Relaxed structures from a DFT study of Nb on Zn's site in MgZn7Se8 (F-43m)

They can include metastable forms and reference structures, such as a clean host or a free molecule. Learned potentials proposed many of the starting structures, and made any amorphous part.

A periodic cell (Mg4NbSe32Zn27, charge +2, atomic moments summing to 0.8 μB), relaxed in r2SCAN with forces of up to 0.24 eV/Å left:
64
Lattice="0 11.4043 0 -11.4043 0 0 0 0 11.4043" pbc="T T T"
Se -4.305 1.416 1.42
Se -1.508 4.292 1.408
Se -9.987 7.148 1.415
Se -4.245 7.184 1.445
Se -7.129 9.97 1.414
Se -9.868 1.463 1.463
Se -7.15 4.25 1.451
Se -1.452 9.947 1.452
Nb -0.008 2.874 2.829
Zn -8.472 5.805 2.774
Zn -0.028 8.547 2.849
Zn -2.918 11.34 2.783
Zn -5.706 2.851 2.852
Zn -2.946 5.775 2.919
Zn -5.695 8.565 2.851
Zn -8.486 11.299 2.938
Se -7.157 1.457 4.245
Se -9.867 4.24 4.239
Se -1.462 7.16 4.244
Se -1.454 1.435 4.266
Se -4.305 4.282 4.286
Se -7.118 7.148 4.283
Se -9.992 9.949 4.286
Se -4.232 9.941 4.253
Zn -5.713 5.725 5.725
Mg -0.022 5.736 5.729
Zn -8.539 8.55 5.731
Zn -2.862 8.536 5.718
Mg -5.69 11.397 5.709
Zn -8.485 2.764 5.808
Zn -2.918 2.917 5.767
Zn -11.34 11.324 5.782
Se -7.129 4.289 7.136
Se -4.283 7.135 7.133
Se -1.438 9.975 7.131
Se -9.992 1.417 7.157
Se -4.232 1.449 7.166
Se -1.452 4.25 7.159
Se -9.938 7.161 7.159
Se -7.154 9.949 7.157
Zn -5.696 2.852 8.54
Zn -2.856 5.716 8.535
Zn -5.71 8.557 8.55
Zn -0.028 2.854 8.559
Zn -8.544 5.73 8.557
Zn -11.394 8.552 8.553
Zn -8.54 11.375 8.557
Zn -2.863 11.387 8.57
Se -1.461 1.458 9.945
Se -4.246 4.257 9.922
Se -7.154 7.167 9.94
Se -9.938 9.948 9.945
Se -7.118 1.418 9.959
Se -9.987 4.287 9.958
Se -1.435 7.136 9.97
Se -4.283 9.973 9.972
Zn -2.948 2.781 11.328
Zn -8.473 2.927 11.301
Zn -11.356 5.77 11.336
Mg -5.693 5.718 11.389
Zn -8.545 8.55 11.376
Zn -2.856 8.57 11.39
Zn -5.714 11.381 11.382
Mg -0.022 11.378 11.37

A periodic cell (Mg8NbSe64Zn55, charge +3), relaxed in r2SCAN with forces of up to 0.12 eV/Å left:
128
Lattice="-11.4043 0 11.4043 0 11.4043 11.4043 -11.4043 11.4043 0" pbc="T T T"
Zn -2.828 2.829 0.029
Mg -5.698 5.699 0.045
Zn -8.575 8.577 0.03
Mg -11.403 11.403 0
Zn -2.828 0.031 2.828
Zn -0.029 2.829 2.828
Zn -11.375 8.578 2.829
Zn -8.576 11.377 2.829
Zn -5.7 2.861 2.86
Zn -8.545 5.708 2.859
Zn -2.859 5.704 2.86
Zn -5.704 8.548 2.859
Se -4.276 4.278 4.277
Se -7.127 7.129 4.278
Se -9.978 9.978 4.284
Se -12.83 12.83 4.284
Zn -14.132 8.677 5.585
Zn -8.671 14.138 5.587
Mg -5.701 0.043 5.703
Zn -8.545 2.861 5.704
Zn -2.859 2.862 5.701
Mg -11.36 5.699 5.706
Zn -5.702 5.705 5.703
Mg -0.043 5.7 5.7
Zn -8.546 8.549 5.7
Zn -2.858 8.548 5.704
Zn -11.404 11.408 5.69
Mg -5.701 11.359 5.703
Se -7.128 4.277 7.129
Se -4.276 7.129 7.128
Se -12.825 9.984 7.149
Se -9.982 12.827 7.148
Se -9.938 7.165 7.164
Se -7.164 9.939 7.166
Se -15.645 12.872 7.163
Se -12.871 15.646 7.165
Zn -5.703 2.862 8.545
Zn -8.546 5.704 8.547
Zn -2.858 5.708 8.546
Zn -5.7 8.548 8.547
Zn -11.376 8.553 8.549
Zn -8.549 11.381 8.55
Zn -8.576 0.031 8.577
Zn -11.376 2.829 8.577
Zn -0.029 8.577 8.576
Zn -14.258 11.438 8.551
Zn -2.828 11.377 8.576
Zn -11.433 14.263 8.551
Zn -14.137 5.593 8.671
Zn -17.223 8.677 8.677
Zn -5.588 14.139 8.671
Zn -8.675 17.225 8.675
Se -7.163 7.165 9.94
Se -9.948 9.951 9.95
Se -15.643 15.646 9.938
Se -9.978 4.283 9.979
Se -12.826 7.149 9.983
Se -15.66 9.984 9.984
Se -4.282 9.978 9.979
Se -18.525 12.83 9.979
Se -7.147 12.827 9.984
Se -12.857 12.859 9.952
Se -9.983 15.662 9.984
Se -12.83 18.526 9.979
Zn -8.577 2.829 11.376
Zn -11.404 5.692 11.405
Mg -5.703 5.7 11.361
Zn -14.26 8.554 11.433
Zn -8.548 8.553 11.376
Zn -2.828 8.578 11.376
Zn -17.118 11.409 11.407
Mg -11.403 11.403 11.405
Zn -5.689 11.408 11.405
Zn -14.257 14.262 11.376
Zn -8.551 14.263 11.433
Zn -11.405 17.121 11.405
Se -12.83 4.283 12.832
Se -9.981 7.15 12.828
Se -18.525 9.978 12.831
Se -7.148 9.984 12.827
Se -15.66 12.827 12.827
Se -4.282 12.83 12.832
Se -18.568 15.646 12.831
Se -12.824 15.662 12.825
Se -9.978 18.526 12.831
Se -15.648 18.566 12.828
Se -15.644 7.165 12.871
Se -12.859 9.951 12.86
Se -21.349 12.863 12.865
Se -9.951 12.86 12.858
Se -7.164 15.645 12.872
Se -12.864 21.348 12.865
Zn -8.671 5.591 14.137
Zn -5.585 8.677 14.133
Zn -17.217 14.141 14.141
Zn -14.135 17.223 14.136
Zn -11.433 8.553 14.261
Zn -14.259 11.382 14.26
Zn -8.549 11.438 14.259
Zn -11.376 14.263 14.258
Se -12.869 7.165 15.646
Se -15.642 9.939 15.644
Se -18.564 12.827 15.647
Se -7.162 12.871 15.646
Se -21.383 15.646 15.644
Se -9.937 15.645 15.644
Se -12.826 18.565 15.649
Se -15.646 21.384 15.646
Se -9.982 9.984 15.66
Se -12.825 12.827 15.662
Se -15.683 15.693 15.684
Se -18.504 18.513 15.711
Zn -11.405 11.408 17.119
Nb -17.101 17.093 17.102
Zn -8.677 8.677 17.224
Zn -14.14 14.141 17.217
Se -12.829 9.978 18.526
Se -9.977 12.83 18.526
Se -18.525 15.698 18.521
Se -15.704 18.519 18.505
Se -15.645 12.828 18.566
Se -12.83 15.645 18.569
Se -21.386 18.566 18.564
Se -18.566 21.384 18.567
Se -21.347 21.347 21.348
Se -12.863 12.863 21.35
Se -15.643 15.646 21.384
Se -18.563 18.565 21.388

A periodic cell (Mg8NbSe64Zn55, charge +1, atomic moments summing to 1.5 μB), relaxed in r2SCAN:
128
Lattice="-11.4043 0 11.4043 0 11.4043 11.4043 -11.4043 11.4043 0" pbc="T T T"
Zn -2.839 2.839 0.013
Mg -5.702 5.699 0.011
Zn -8.565 8.565 0.014
Zn -2.841 0.012 2.842
Zn -0.013 2.839 2.84
Zn -11.395 8.564 2.843
Zn -8.565 11.394 2.842
Zn -5.703 2.854 2.857
Zn -8.552 5.704 2.855
Zn -2.856 5.703 2.856
Zn -5.704 8.55 2.855
Se -4.277 4.275 4.279
Se -7.128 7.126 4.279
Se -9.976 9.974 4.279
Se -12.833 12.831 4.279
Mg -5.703 0.007 5.704
Zn -8.551 2.854 5.705
Zn -2.856 2.854 5.704
Mg -11.394 5.698 5.705
Zn -5.703 5.703 5.704
Mg -0.01 5.699 5.703
Zn -14.207 8.603 5.671
Zn -8.552 8.551 5.704
Zn -2.855 8.55 5.705
Zn -11.406 11.403 5.692
Mg -5.702 11.392 5.704
Zn -8.605 14.205 5.671
Se -7.128 4.275 7.13
Se -4.277 7.126 7.13
Se -12.821 9.988 7.14
Se -9.992 12.815 7.138
Se -9.944 7.158 7.162
Se -7.161 9.941 7.162
Se -15.65 12.864 7.162
Se -12.867 15.647 7.162
Zn -8.568 0.014 8.569
Zn -11.394 2.838 8.569
Zn -5.704 2.854 8.552
Zn -14.206 5.671 8.605
Zn -8.551 5.703 8.552
Zn -2.855 5.704 8.553
Zn -17.143 8.603 8.604
Zn -11.393 8.551 8.554
Zn -5.703 8.55 8.553
Zn -0.014 8.566 8.567
Zn -14.259 11.419 8.555
Zn -8.552 11.394 8.553
Zn -2.841 11.394 8.567
Zn -5.671 14.205 8.606
Zn -11.418 14.258 8.554
Zn -8.604 17.142 8.605
Se -7.161 7.158 9.946
Se -9.947 9.945 9.948
Se -15.649 15.646 9.944
Se -9.976 4.275 9.978
Se -12.819 7.136 9.993
Se -15.673 9.987 9.992
Se -4.278 9.974 9.977
Se -18.532 12.831 9.979
Se -7.136 12.815 9.995
Se -12.861 12.86 9.951
Se -9.991 15.672 9.993
Se -12.834 18.53 9.978
Zn -8.567 2.839 11.395
Zn -11.405 5.689 11.407
Mg -5.703 5.699 11.396
Zn -14.259 8.552 11.419
Zn -8.552 8.552 11.395
Zn -2.843 8.564 11.396
Zn -17.12 11.404 11.406
Mg -11.404 11.402 11.406
Zn -5.69 11.403 11.408
Zn -14.258 14.257 11.394
Zn -8.553 14.258 11.419
Zn -11.406 17.119 11.407
Mg -11.405 22.804 11.407
Se -12.834 4.275 12.836
Se -9.99 7.137 12.822
Se -18.532 9.974 12.836
Se -7.138 9.987 12.823
Se -15.673 12.816 12.82
Se -4.278 12.832 12.835
Se -12.82 15.671 12.821
Se -9.977 18.53 12.835
Se -15.65 7.158 12.868
Se -12.862 9.946 12.864
Se -21.353 12.858 12.863
Se -9.949 12.86 12.863
Se -18.572 15.641 12.851
Se -7.161 15.647 12.868
Se -15.646 18.567 12.85
Se -12.863 21.349 12.864
Zn -8.603 5.671 14.209
Zn -5.67 8.601 14.21
Zn -17.142 14.204 14.206
Zn -14.207 17.142 14.207
Zn -11.418 8.552 14.26
Zn -14.258 11.393 14.259
Zn -8.554 11.418 14.26
Zn -11.393 14.257 14.259
Se -15.649 9.94 15.65
Se -18.569 12.847 15.647
Se -21.364 15.64 15.645
Se -15.631 15.628 15.633
Se -9.943 15.646 15.65
Se -18.575 18.573 15.643
Se -12.849 18.567 15.648
Se -15.643 21.363 15.645
Se -12.867 7.158 15.651
Se -9.989 9.987 15.674
Se -12.818 12.815 15.674
Se -7.161 12.864 15.651
Zn -8.603 8.602 17.144
Zn -11.404 11.403 17.121
Zn -14.205 14.204 17.142
Nb -17.103 17.092 17.109
Se -12.835 9.974 18.534
Se -9.977 12.832 18.534
Se -15.645 12.848 18.571
Se -18.581 15.632 18.582
Se -12.849 15.641 18.573
Se -21.367 18.568 18.572
Se -15.638 18.576 18.579
Se -18.572 21.365 18.574
Se -12.861 12.857 21.355
Se -15.643 15.64 21.365
Se -18.57 18.567 21.368
Se -21.352 21.348 21.354

A periodic cell (Mg8NbSe64Zn55, atomic moments summing to 0.8 μB), relaxed in r2SCAN:
128
Lattice="-11.4043 0 11.4043 0 11.4043 11.4043 -11.4043 11.4043 0" pbc="T T T"
Zn -2.849 2.85 0.003
Mg -5.701 5.7 0.001
Mg -11.402 11.402 0
Zn -2.85 0.002 2.853
Zn -5.702 2.853 2.85
Zn -8.551 5.705 2.85
Zn -11.403 8.554 2.853
Zn -11.4 14.257 2.855
Se -4.274 4.274 4.276
Se -7.126 7.128 4.277
Se -9.976 9.979 4.278
Se -12.827 12.828 4.278
Mg -5.7 0.001 5.703
Zn -8.552 2.852 5.7
Zn -2.849 2.854 5.704
Mg -11.403 5.7 5.703
Zn -5.7 5.704 5.703
Zn -14.227 8.574 5.697
Zn -8.551 8.555 5.704
Zn -11.402 11.406 5.704
Mg -5.7 11.4 5.704
Zn -8.568 14.227 5.712
Mg -11.402 17.104 5.703
Se -7.127 4.274 7.13
Se -4.273 7.128 7.13
Se -12.819 9.982 7.136
Se -9.988 12.82 7.14
Se -9.944 7.159 7.161
Se -7.16 9.945 7.164
Se -15.646 12.862 7.161
Se -12.862 15.648 7.163
Zn -8.55 0 8.551
Zn -11.4 2.851 8.552
Zn -5.699 2.854 8.554
Zn -14.225 5.685 8.581
Zn -8.551 5.705 8.555
Zn -2.848 5.705 8.554
Zn -17.121 8.581 8.584
Zn -11.396 8.55 8.558
Zn -5.701 8.555 8.555
Zn -14.254 11.41 8.555
Zn -8.549 11.402 8.557
Zn -2.852 11.404 8.551
Zn -5.684 14.218 8.583
Zn -11.41 14.259 8.559
Zn -8.572 17.093 8.569
Se -7.157 7.159 9.949
Se -9.941 9.942 9.949
Se -15.645 15.648 9.946
Se -9.973 4.271 9.98
Se -12.816 7.126 9.989
Se -15.677 9.984 9.989
Se -4.274 9.977 9.98
Se -18.529 12.827 9.979
Se -7.132 12.819 9.993
Se -12.863 12.862 9.951
Se -9.99 15.679 9.991
Se -12.828 18.533 9.979
Zn -11.401 5.695 11.406
Zn -14.252 8.549 11.407
Zn -19.954 8.553 11.403
Zn -8.55 8.55 11.405
Zn -2.852 8.553 11.404
Zn -17.107 11.409 11.41
Mg -11.402 11.401 11.405
Zn -5.7 11.404 11.406
Zn -19.953 14.255 11.405
Zn -14.253 14.261 11.405
Zn -8.554 14.259 11.407
Mg -17.105 17.104 11.405
Zn -11.405 17.11 11.408
Se -12.828 4.271 12.835
Se -9.992 7.131 12.819
Se -18.531 9.977 12.832
Se -7.13 9.987 12.822
Se -15.675 12.828 12.832
Se -4.274 12.827 12.832
Se -12.818 15.678 12.824
Se -9.976 18.534 12.831
Se -15.647 7.158 12.862
Se -12.863 9.942 12.863
Se -21.347 12.862 12.864
Se -9.942 12.86 12.861
Se -18.56 15.643 12.866
Se -7.16 15.647 12.863
Se -15.644 18.56 12.861
Se -12.864 21.347 12.865
Zn -8.583 5.691 14.22
Zn -5.681 8.585 14.218
Zn -17.105 14.242 14.249
Zn -14.247 17.093 14.241
Zn -14.253 5.704 14.256
Zn -17.103 8.554 14.256
Zn -11.407 8.553 14.255
Zn -19.953 11.408 14.259
Zn -14.251 11.402 14.257
Zn -8.552 11.408 14.255
Zn -11.395 14.256 14.251
Se -12.859 7.159 15.649
Se -15.644 9.945 15.648
Se -7.158 12.861 15.648
Se -9.943 15.648 15.646
Se -18.606 18.612 15.588
Se -12.862 18.56 15.644
Se -9.988 9.985 15.675
Se -12.811 12.818 15.673
Se -18.56 12.862 15.652
Se -21.342 15.643 15.654
Se -15.646 15.647 15.672
Se -15.644 21.349 15.65
Zn -14.252 8.554 17.106
Zn -8.583 8.579 17.11
Zn -11.402 11.403 17.107
Zn -14.237 14.225 17.104
Nb -17.141 17.148 17.11
Se -12.827 9.976 18.534
Se -9.975 12.826 18.532
Se -15.646 12.855 18.565
Se -18.562 15.611 18.596
Se -12.86 15.639 18.564
Se -21.349 18.56 18.567
Se -15.623 18.58 18.599
Se -18.565 21.347 18.563
Zn -11.402 8.552 19.955
Se -12.861 12.861 21.35
Se -18.567 18.558 21.348
Se -21.346 21.348 21.348
Se -15.645 15.643 21.355

A periodic cell (Mg8NbSe64Zn55, charge +2, atomic moments summing to 0.8 μB), relaxed in r2SCAN with forces of up to 0.13 eV/Å left:
128
Lattice="-11.4043 0 11.4043 0 11.4043 11.4043 -11.4043 11.4043 0" pbc="T T T"
Zn -2.831 2.829 0.024
Mg -5.702 5.696 0.028
Zn -8.574 8.572 0.025
Zn -2.834 0.02 2.836
Zn -0.022 2.831 2.834
Zn -11.387 8.569 2.839
Zn -8.573 11.384 2.837
Zn -5.703 2.855 2.859
Zn -8.55 5.703 2.858
Zn -2.859 5.7 2.859
Zn -5.706 8.546 2.858
Se -4.278 4.273 4.279
Se -7.13 7.124 4.28
Se -9.978 9.974 4.286
Se -12.832 12.829 4.285
Zn -14.18 8.63 5.631
Zn -8.636 14.172 5.631
Mg -5.704 0.019 5.705
Zn -8.548 2.855 5.703
Zn -2.86 2.855 5.704
Mg -11.382 5.696 5.707
Zn -5.704 5.701 5.704
Mg -0.025 5.696 5.702
Zn -8.551 8.546 5.704
Zn -2.858 8.545 5.703
Zn -11.409 11.4 5.692
Mg -5.702 11.374 5.705
Se -7.13 4.273 7.129
Se -4.278 7.124 7.128
Se -12.832 9.976 7.147
Se -9.985 12.821 7.144
Se -9.944 7.157 7.165
Se -7.163 9.937 7.164
Se -15.65 12.863 7.164
Se -12.87 15.644 7.163
Zn -5.706 2.856 8.548
Zn -8.549 5.7 8.549
Zn -2.858 5.703 8.549
Zn -5.702 8.545 8.55
Zn -8.574 0.02 8.572
Zn -11.385 2.83 8.573
Zn -14.186 5.635 8.636
Zn -11.389 8.542 8.557
Zn -17.179 8.621 8.633
Zn -0.021 8.572 8.569
Zn -14.267 11.422 8.558
Zn -8.546 11.386 8.555
Zn -2.833 11.384 8.571
Zn -5.64 14.183 8.633
Zn -11.425 14.262 8.555
Zn -8.627 17.174 8.631
Se -7.162 7.157 9.943
Se -9.948 9.944 9.947
Se -12.862 12.857 9.949
Se -15.648 15.644 9.941
Se -9.978 4.276 9.976
Se -12.826 7.133 9.993
Se -15.676 9.978 9.99
Se -4.28 9.975 9.974
Se -18.531 12.828 9.976
Se -7.136 12.819 9.993
Se -9.987 15.672 9.99
Se -12.832 18.526 9.974
Zn -8.575 2.829 11.383
Zn -11.405 5.682 11.408
Mg -5.703 5.697 11.382
Zn -14.262 8.55 11.427
Zn -8.552 8.547 11.385
Zn -2.831 8.574 11.381
Zn -17.126 11.402 11.405
Mg -11.405 11.401 11.405
Zn -5.686 11.402 11.407
Zn -14.262 14.256 11.385
Zn -8.552 14.259 11.425
Zn -11.406 17.123 11.406
Mg -11.405 22.803 11.407
Se -12.833 4.276 12.838
Se -9.984 7.134 12.823
Se -18.531 9.973 12.838
Se -7.139 9.979 12.823
Se -15.675 12.819 12.821
Se -4.28 12.828 12.836
Se -18.573 15.638 12.835
Se -12.826 15.67 12.821
Se -9.979 18.527 12.837
Se -15.644 18.57 12.832
Se -15.649 7.158 12.87
Se -12.862 9.946 12.864
Se -21.352 12.858 12.865
Se -9.95 12.859 12.863
Se -7.164 15.644 12.871
Se -12.863 21.347 12.866
Zn -8.624 5.635 14.181
Zn -5.637 8.624 14.18
Zn -17.175 14.182 14.18
Zn -14.184 17.176 14.176
Zn -11.424 8.544 14.256
Zn -14.266 11.386 14.257
Zn -8.547 11.424 14.255
Zn -11.388 14.263 14.257
Se -12.868 7.157 15.648
Se -15.648 9.937 15.648
Se -18.566 12.837 15.65
Se -7.162 12.863 15.649
Se -21.372 15.641 15.646
Se -9.943 15.644 15.649
Se -15.682 15.679 15.637
Se -15.646 21.369 15.646
Se -9.981 9.977 15.666
Se -12.828 12.823 15.668
Se -18.519 18.516 15.657
Se -12.842 18.563 15.65
Zn -11.405 11.403 17.12
Nb -17.104 17.087 17.113
Zn -8.634 8.632 17.182
Zn -14.179 14.175 17.182
Se -12.833 9.973 18.527
Se -9.978 12.829 18.528
Se -15.649 12.839 18.57
Se -12.844 15.642 18.573
Se -18.532 15.68 18.575
Se -15.693 18.52 18.566
Se -21.375 18.564 18.567
Se -18.57 21.369 18.57
Se -12.862 12.857 21.353
Se -15.643 15.637 21.381
Se -18.572 18.565 21.384
Se -21.351 21.346 21.351

A periodic cell (Mg4NbSe32Zn27, charge +3), relaxed in HSE06 with forces of up to 0.10 eV/Å left:
64
Lattice="0 11.4043 0 -11.4043 0 0 0 0 11.4043" pbc="T T T"
Zn -2.84 2.835 0.002
Zn -8.569 8.564 0.002
Se -4.267 1.425 1.421
Se -7.152 4.252 1.426
Se -1.426 4.267 1.421
Se -9.979 7.137 1.42
Se -4.248 7.157 1.434
Se -7.136 9.978 1.421
Se -1.452 9.952 1.447
Se -9.947 1.458 1.455
Zn -5.81 2.747 2.744
Zn -8.659 5.592 2.742
Zn -0.006 2.837 2.835
Zn -2.756 5.798 2.75
Zn -5.608 8.647 2.752
Zn -0.003 8.564 2.833
Zn -8.568 11.397 2.835
Zn -2.84 11.401 2.833
Se -7.156 1.431 4.244
Se -9.972 4.248 4.245
Se -1.438 7.157 4.242
Se -4.247 9.966 4.242
Se -1.425 1.425 4.261
Se -4.297 4.279 4.293
Se -7.127 7.107 4.292
Se -9.979 9.978 4.261
Zn -8.668 2.736 5.584
Zn -2.758 8.646 5.602
Mg -5.697 -0.001 5.693
Nb -5.678 5.725 5.674
Mg -0.001 5.706 5.693
Zn -0.002 11.402 5.696
Zn -2.746 2.744 5.808
Zn -8.659 8.657 5.807
Se -9.978 1.425 7.136
Se -7.067 4.336 7.062
Se -1.431 4.251 7.148
Se -4.297 7.106 7.121
Se -7.152 9.972 7.148
Se -1.426 9.978 7.13
Se -4.249 1.431 7.152
Se -9.972 7.155 7.151
Zn -0.002 2.836 8.561
Zn -0.007 8.564 8.563
Zn -8.567 11.401 8.561
Zn -2.84 11.397 8.563
Zn -5.588 2.736 8.664
Zn -2.747 5.592 8.654
Zn -8.667 5.814 8.661
Zn -5.811 8.656 8.654
Se -1.459 1.456 9.943
Se -9.948 9.945 9.943
Se -7.142 1.425 9.973
Se -4.249 4.248 9.968
Se -9.978 4.263 9.973
Se -1.425 7.137 9.975
Se -7.156 7.154 9.968
Se -4.267 9.979 9.975
Mg -11.399 0.005 11.397
Zn -8.566 2.838 11.402
Mg -5.698 5.706 11.4
Zn -0.002 5.701 11.401
Zn -2.839 8.565 11.403
Zn -5.703 11.402 11.401

A periodic cell (Mg4NbSe32Zn27, charge +2, net moment 1 μB), relaxed in HSE06 with forces of up to 0.12 eV/Å left:
64
Lattice="0 11.4043 0 -11.4043 0 0 0 0 11.4043" pbc="T T T"
Zn -2.843 2.827 0.004
Zn -8.576 8.561 0.002
Se -4.276 1.417 1.42
Se -7.162 4.241 1.429
Se -1.422 4.265 1.414
Se -9.988 7.128 1.419
Se -4.243 7.161 1.436
Se -7.139 9.982 1.413
Se -1.454 9.951 1.447
Se -9.95 1.455 1.454
Zn -5.774 2.781 2.78
Zn -0.007 2.836 2.837
Zn -8.626 5.627 2.775
Zn -2.79 5.753 2.775
Zn -5.651 8.615 2.775
Zn -0.013 8.553 2.835
Zn -8.567 11.397 2.836
Zn -2.85 11.392 2.835
Se -7.163 1.438 4.242
Se -9.964 4.24 4.243
Se -4.276 4.262 4.232
Se -7.138 7.129 4.228
Se -1.454 7.153 4.241
Se -4.25 9.951 4.241
Se -1.431 1.42 4.26
Se -9.983 9.972 4.259
Zn -8.633 2.769 5.628
Zn -2.794 8.61 5.638
Nb -5.683 5.719 5.678
Mg -0.002 5.702 5.693
Mg -5.701 11.402 5.694
Zn -0.008 11.394 5.692
Zn -2.781 2.768 5.773
Zn -8.63 8.62 5.767
Se -9.983 1.42 7.13
Se -1.445 4.245 7.148
Se -7.104 4.296 7.139
Se -7.159 9.958 7.147
Se -1.431 9.972 7.129
Se -4.249 1.438 7.156
Se -4.283 7.122 7.185
Se -9.963 7.153 7.152
Zn -5.644 2.784 8.614
Zn -0.009 2.836 8.557
Zn -2.785 5.622 8.628
Zn -8.621 5.758 8.613
Zn -5.78 8.616 8.624
Zn -0.006 8.552 8.559
Zn -8.567 11.394 8.557
Zn -2.85 11.392 8.563
Se -1.461 1.45 9.941
Se -9.954 9.943 9.939
Se -7.141 1.421 9.968
Se -4.247 4.234 9.966
Se -9.983 4.263 9.968
Se -1.424 7.13 9.976
Se -7.171 7.157 9.964
Se -4.275 9.978 9.978
Mg -11.401 0.002 11.395
Zn -5.709 0 11.396
Zn -8.569 2.834 11.395
Mg -5.701 5.704 11.398
Zn 0 5.695 11.395
Zn -2.84 8.563 11.401

A periodic cell (Mg4NbSe32Zn27, charge +1, net moment 2 μB), relaxed in HSE06 with forces of up to 0.10 eV/Å left:
64
Lattice="0 11.4043 0 -11.4043 0 0 0 0 11.4043" pbc="T T T"
Zn -8.56 2.844 -0.001
Zn -2.847 8.557 0.002
Se -4.27 1.418 1.415
Se -7.157 4.247 1.443
Se -1.417 4.268 1.412
Se -9.986 7.133 1.415
Se -4.245 7.159 1.449
Se -7.136 9.987 1.411
Se -1.453 9.951 1.447
Se -9.948 1.456 1.453
Zn -5.739 2.801 2.802
Zn -0.002 2.842 2.843
Zn -8.603 5.665 2.802
Zn -2.806 5.726 2.802
Zn -5.678 8.598 2.802
Zn -0.009 8.556 2.841
Zn -8.563 11.4 2.841
Zn -2.847 11.396 2.841
Se -7.163 1.447 4.24
Se -9.956 4.241 4.241
Se -4.227 4.22 4.222
Se -7.183 7.177 4.222
Se -1.453 7.159 4.24
Se -4.245 9.951 4.241
Se -1.421 1.418 4.265
Se -9.987 9.983 4.264
Zn -11.403 0.001 5.697
Mg -5.7 0.002 5.695
Zn -8.596 2.806 5.671
Zn -2.807 2.802 5.733
Mg -11.402 5.704 5.695
Nb -5.687 5.717 5.684
Zn -8.602 8.597 5.733
Zn -2.805 8.598 5.674
Se -9.983 1.42 7.131
Se -1.416 9.988 7.131
Se -4.246 1.448 7.158
Se -7.163 4.24 7.158
Se -1.448 4.247 7.152
Se -9.956 7.158 7.158
Se -4.225 7.178 7.179
Se -7.157 9.956 7.152
Zn -5.676 2.807 8.593
Zn -0.004 2.843 8.554
Zn -8.597 5.727 8.592
Zn -2.806 5.665 8.598
Zn -5.738 8.597 8.598
Zn -0.002 8.556 8.557
Zn -8.56 11.399 8.554
Zn -2.848 11.402 8.557
Se -1.457 1.456 9.943
Se -9.948 9.946 9.943
Se -7.137 1.421 9.978
Se -4.246 4.242 9.952
Se -9.983 4.267 9.978
Se -1.419 7.134 9.982
Se -7.162 7.158 9.951
Se -4.27 9.984 9.981
Mg -11.4 0.003 11.396
Zn -5.703 0.001 11.398
Zn -2.848 2.842 11.401
Zn -11.403 5.7 11.398
Mg -5.699 5.704 11.399
Zn -8.562 8.555 11.4

A periodic cell (Mg4NbSe32Zn27, net moment 1 μB), relaxed in HSE06:
64
Lattice="0 11.4043 0 -11.4043 0 0 0 0 11.4043" pbc="T T T"
Zn -2.852 2.848 0
Zn -0.002 5.7 0.002
Zn -5.704 11.402 0
Se -4.269 1.413 1.414
Se -9.948 1.459 1.448
Se -7.155 4.246 1.445
Se -1.412 4.267 1.412
Se -9.989 7.133 1.415
Se -4.243 7.163 1.445
Se -1.452 9.949 1.444
Se -7.14 9.995 1.41
Zn -8.559 0.007 2.847
Zn -11.401 2.847 2.849
Zn -5.701 2.83 2.821
Zn -8.573 5.697 2.82
Zn -2.827 5.708 2.813
Zn -5.7 8.58 2.811
Zn -0.008 8.553 2.846
Zn -2.848 11.392 2.846
Se -7.16 1.461 4.24
Se -9.943 4.243 4.241
Se -4.228 4.244 4.208
Se -7.16 7.177 4.206
Se -1.458 7.159 4.24
Se -4.245 9.945 4.239
Se -1.414 1.412 4.264
Se -9.991 9.991 4.263
Mg -5.7 0.003 5.694
Zn -8.583 2.819 5.708
Zn -2.836 2.835 5.679
Mg -11.4 5.704 5.695
Nb -5.71 5.694 5.719
Zn -8.568 8.569 5.678
Zn -2.829 8.576 5.702
Zn -0.002 11.401 5.698
Se -9.993 1.409 7.136
Se -1.455 4.245 7.147
Se -9.944 7.163 7.149
Se -7.157 9.947 7.147
Se -1.414 9.99 7.133
Se -4.242 1.459 7.151
Se -7.2 4.205 7.216
Se -4.222 7.18 7.185
Zn -2.853 0.004 8.549
Zn -0.008 2.849 8.548
Zn -11.401 8.549 8.547
Zn -8.554 11.392 8.548
Zn -5.696 2.811 8.587
Zn -8.593 5.71 8.588
Zn -2.823 5.69 8.577
Zn -5.708 8.58 8.576
Se -1.459 1.458 9.944
Se -4.243 4.241 9.947
Se -7.161 7.162 9.946
Se -9.948 9.944 9.943
Se -7.138 1.408 9.987
Se -9.995 4.267 9.987
Se -1.413 7.131 9.982
Se -4.271 9.992 9.983
Mg -11.401 0.003 11.393
Zn -8.553 2.851 11.4
Mg -5.699 5.705 11.397
Zn -8.556 8.552 11.402
Zn -2.85 8.553 11.398
